Sc4RhAu3 [Pmmm] by r2SCAN -> Drude plasma frequency 5.37 eV, Fermi velocity vF (rms) 5.68 ×10⁵ m/s, electrical resistivity times electron MFP 10.1 ×10⁻¹⁶ Ω m², ωp,min 5.05 eV, highest plasma frequency ωp in any direction 5.89 eV, resistivity–mean free path product along the best axis 8.90 ×10⁻¹⁶ Ω m²
NbRu2Zn [P4/mmm] by r2SCAN -> imaginary part of the interband dielectric function at 0.5 eV 45, imaginary part of the interband dielectric function at 0.75 eV 19, imaginary part of the interband dielectric function at 1 eV 13, imaginary part of the interband dielectric function at 1.25 eV 20, imaginary part of the interband dielectric function at 1.5 eV 23, imaginary part of the interband dielectric function at 2 eV 27
MgZrPt2 [Fm-3m] by r2SCAN -> bulk modulus B0 162 GPa
YScMg2Au4 [R-3m] by r2SCAN -> electric field gradient Vzz at Y -1.02 ×10²¹ V/m², electric field gradient asymmetry η at the yttrium nucleus 0.00, electric field gradient Vzz at Sc -0.47 ×10²¹ V/m², electric field gradient asymmetry η at the scandium nucleus 0.00, magnitude of the Sc quadrupole coupling constant 2.52 MHz, maximum scandium nuclear quadrupole resonance (NQR) frequency 0.541 MHz
K3NaCd2F9 [P-3m1] by r2SCAN -> ΔEf -2.59 eV per atom
Ba4In3Ge [Pmm2] by r2SCAN -> In–Ge nearest-neighbor distance 2.94 Å, dNN(In–In) 2.99 Å, Ba–Ge nearest-neighbor distance 3.59 Å, Ba–In nearest-neighbor distance 3.59 Å
Ti6NiS2 [P-62m] by r2SCAN -> real part of the dielectric function at 633 nm -2.4, imaginary relative permittivity (2nk) at 633 nm 26
ordered Hf0.5Zr0.5Ge [R-3m] by r2SCAN -> lightness in the CIE L*a*b* color space 76, a* value 0.00, CIELAB b* (+ yellow, − blue) 4, chroma C* 4
Ca5Au2N4 [P4/ncc] by r2SCAN -> mean atoms-in-molecules (AIM) charge on Ca 1.44 e, mean atoms-in-molecules (AIM) charge on Au -0.26 e, mean atoms-in-molecules (AIM) charge on N -1.67 e
Pb3Zn3(TeO6)(PO4)2 [P321] by r2SCAN -> C11 123 GPa, C12 57.3 GPa, C13 67.9 GPa, C33 148 GPa, C44 34.2 GPa, C14 -1.9 GPa
Sr2RhGe2 [C2/m] by r2SCAN -> reflectance (λ = 450 nm) 39 %, reflectance (λ = 550 nm) 44 %, reflectance (λ = 633 nm) 46 %, reflectance (λ = 650 nm) 46 %
C16H14BaO8 [C2/c] by r²SCAN+rVV10 -> electron effective mass m* along a direction tilted 2° from the reciprocal axis a* 14 m_e, effective mass of electrons in the plane perpendicular to that direction 17 m_e
Y2MgPd4Ge3 [P-4m2] by r2SCAN -> 4d orbital population per Y atom (occupied states) 2.0, DOS-weighted average of E − EF over occupied Y 4d states -2.34 eV, 4d orbital population per Pd atom (occupied states) 9.3, DOS-weighted average of E − EF over occupied Pd 4d states -3.65 eV, 4s orbital population per Ge atom (occupied states) 1.4, DOS-weighted average of E − EF over occupied Ge 4s states -9.11 eV
Sc2HfIr2 [P-3m1] by r2SCAN -> resistivity–mean free path product along the worst axis 15.1 ×10⁻¹⁶ Ω m²
Sc2NiZn16 [R3m] by r2SCAN -> free-carrier plasma energy without interband screening 3.51 eV, smallest principal value of unscreened ħω_p 3.32 eV, energy of the lowest plasmon mode 13.00 eV, plasmonic FOM (−Re ε/Im ε) at 633 nm 0.03, fraction of incident sunlight absorbed by an opaque specimen 36 %, visible transmittance T_vis at a film thickness of 10 nm 21 %
SrCoIn5 [P4/mmm] by r2SCAN -> 3d orbital population per Co atom (occupied states) 7.9, DOS-weighted average of E − EF over occupied Co 3d states -1.54 eV, 5s orbital population per In atom (occupied states) 1.2, DOS-weighted average of E − EF over occupied In 5s states -5.29 eV, 5p orbital population per In atom (occupied states) 2.1, DOS-weighted average of E − EF over occupied In 5p states -2.77 eV
Ca3ZnGe3 [C2/m] by r2SCAN -> mean atoms-in-molecules (AIM) charge on Ca 1.35 e, mean atoms-in-molecules (AIM) charge on Zn -0.14 e, mean atoms-in-molecules (AIM) charge on Ge -1.30 e
V3Ni2Ir3 [Immm] by r2SCAN -> V–Ni nearest-neighbor distance 2.51 Å, Ni–Ir nearest-neighbor distance 2.59 Å, V–Ir nearest-neighbor distance 2.60 Å
BaAu2GaSn [P4/nmm] by r2SCAN -> 5p orbital population per Ba atom (occupied states) 6.0, DOS-weighted average of E − EF over occupied Ba 5p states -13.53 eV, 5d orbital population per Au atom (occupied states) 9.6, DOS-weighted average of E − EF over occupied Au 5d states -4.82 eV, 4s orbital population per Ga atom (occupied states) 1.5, DOS-weighted average of E − EF over occupied Ga 4s states -6.03 eV
Sr2Pd15Au2 [R-3m] by r2SCAN -> resistivity–mean free path product along the worst axis 19.2 ×10⁻¹⁶ Ω m²
MgAu6In [Amm2] by r2SCAN -> electric field gradient Vzz at Mg -0.29 ×10²¹ V/m², electric field gradient asymmetry η at the magnesium nucleus 0.00, magnitude of the Mg quadrupole coupling constant 1.38 MHz, maximum magnesium nuclear quadrupole resonance (NQR) frequency 0.415 MHz, electric field gradient Vzz at In -0.55 ×10²¹ V/m², electric field gradient asymmetry η at the indium nucleus 0.59
Cs2CeSm2S6 [C2/m] by HSE06 (remark: 4f levels left out) -> theoretical Eg (direct) 2.53 eV
Ba4Pt2Bi5 [P2/m] by r²SCAN+rVV10 -> Ba 5d projected DOS at the Fermi level (states/eV per Ba atom) 0.20, Pt 5d projected DOS at the Fermi level (states/eV per Pt atom) 0.36, Bi 6s projected DOS at the Fermi level (states/eV per Bi atom) 0.022, Bi 6p projected DOS at the Fermi level (states/eV per Bi atom) 0.40
C8H4Cu3N7 [C2/c] by r²SCAN+rVV10 -> theoretical Eg (direct) 1.91 eV
Y3PdZn3Si2 [P-62m] by r2SCAN -> N(EF) 0.42 per eV per atom
Y3Ni8Al [R3m] by r2SCAN -> real part of the dielectric function at 633 nm -4.5, imaginary relative permittivity (2nk) at 633 nm 20
TiPdCu2 [Pmmn] by r2SCAN -> real part of the dielectric function at 633 nm 3.0, imaginary relative permittivity (2nk) at 633 nm 23
C28H24CoN18 [P-1] by r²SCAN+rVV10 -> C24 0.6 GPa, C25 1.4 GPa, C26 5.2 GPa, C34 -3.7 GPa, C35 2.7 GPa, C36 -3.6 GPa
Ca3Rh3Ge8 [C2/m] by r2SCAN -> average Bader volume of Ca 13.2 Å^3, average Bader volume of Rh 20.4 Å^3, average Bader volume of Ge 20.0 Å^3
NaLaP4O12 [P21/c] by r2SCAN -> mean atoms-in-molecules (AIM) charge on Na 0.91 e, mean atoms-in-molecules (AIM) charge on La 2.38 e, mean atoms-in-molecules (AIM) charge on P 3.88 e, mean atoms-in-molecules (AIM) charge on O -1.57 e
Ba6PtAs2N [P21/c] by r²SCAN+rVV10 -> Ba 5d projected DOS at the Fermi level (states/eV per Ba atom) 0.092, Pt 5d projected DOS at the Fermi level (states/eV per Pt atom) 0.008, As 4s projected DOS at the Fermi level (states/eV per As atom) 0.005, As 4p projected DOS at the Fermi level (states/eV per As atom) 0.028, N 2p projected DOS at the Fermi level (states/eV per N atom) 0.038
ZrPd6In5 [Immm] by r2SCAN -> 4d orbital population per Zr atom (occupied states) 2.8, DOS-weighted average of E − EF over occupied Zr 4d states -3.07 eV, 4d orbital population per Pd atom (occupied states) 9.3, DOS-weighted average of E − EF over occupied Pd 4d states -3.54 eV, 5s orbital population per In atom (occupied states) 1.0, DOS-weighted average of E − EF over occupied In 5s states -6.69 eV